Simulation summary

Compound, Space group, Method, Magnetization M [μ_B/atom]
Hg₃O₂Cl₂, "I2₁3, cubic", r2SCAN+rVV10, 0.00
Mn3PtO6, Cmmm, r2SCAN+U, 1.12
BaPoO₃, "P6₃mc, hexagonal", DFT (r2SCAN), 0.00
barium pyrosulfate (BaS₂O₇), "P2/c, monoclinic", hybrid DFT (HSE06), 0.00
KNiRuO₄, "Pm, monoclinic", r2SCAN+U, 0.14
mercury selenide (HgSe), "P4₂/n, tetragonal", r2SCAN+rVV10, 0.00
FeHfF6, Immm, r2SCAN+U, 0.00
SrReO3N, P41, hybrid DFT (HSE06), 0.00